{"formula": "clean, distorted cubic TaN(100) surface", "case": "surface Ta atom (bonded to 5 N, and to Ru of the adsorbate; level with the adsorbate-free surface's top heavy atom) beside intact adsorbed Ru(EtCp)2, surface coverage 0.65 nm⁻²", "xc": "PBEsol ΔSCF on r2SCAN+rVV10 geometries", "remark": "its lab check passed, but had no case like this; the thin slab distorts; the surface is metastable, as it has a lower form; a lower magnetic state wasn't used; partly dissociated, with a bond stretched by over 18%; the slab is probably too thin, so it may be 0.4 eV off; its calibration, in a metal, may not carry over; a bond of the surface opens", "core-level Ta 4f7/2 binding energy (from the Fermi level, calibrated to one measured line) [eV]": 23.70}
{"formula": "am-Ta2O5 with a surface OH concentration of 4.7 per nm²", "case": "surface Ta atom (bonded to 5 O, and to Br of the adsorbate; 1.9 Å below the adsorbate-free surface's top heavy atom) beside reacted HBr (split into Br (on Ta) and H (on O)), surface coverage 0.79 nm⁻²", "xc": "r2SCAN ΔSCF on r2SCAN+rVV10 geometries", "remark": "its lab check passed, but had no case like this; one small patch, and a learned potential made the glass; the surface is metastable, as it has a lower form; its calibration, in a metal, may not carry over; other products may be lower; less sure for a transition metal in a compound", "core-level Ta 4f7/2 binding energy (from the vacuum level of the adsorbate-free surface, calibrated to one measured line) [eV]": 31.07}
{"formula": "clean Ta(110)", "case": "surface Ta atom (bonded to 10 Ta, and to 2 C and 2 O of the adsorbate; level with the adsorbate-free surface's top heavy atom) beside reacted W(CO)6 (split into C5O5W (on Ta) and CO (on Ta)), surface coverage 0.81 nm⁻²", "xc": "PBEsol ΔSCF on r2SCAN+rVV10 geometries", "remark": "its lab check passed, but had no case like this; other products may be lower", "core-level Ta 4f7/2 binding energy (from the Fermi level, calibrated to one measured line) [eV]": 22.31, "core-level Ta 4f7/2 binding-energy shift (relative to the substrate's own line) [eV]": 0.75}
{"formula": "β-Si3N4 (0001) facet functionalized with OH at 6.0/nm² and NH at 6.0/nm²", "case": "Ta atom (bonded to 5 Cl, and to O of the surface) of intact adsorbed TaCl5, surface coverage 0.67 nm⁻²", "xc": "HSE06 ΔSCF on r2SCAN+rVV10 geometries", "remark": "its lab check passed, but had no case like this; the surface is metastable, as it has a lower form; its calibration, in a metal, may not carry over; a bond of the surface opens; less sure, as electrons probably drifted into a level that the hole pulls down; less sure for a transition metal in a compound", "core-level Ta 4f7/2 binding energy (from the vacuum level of the adsorbate-free surface, calibrated to one measured line) [eV]": 32.35}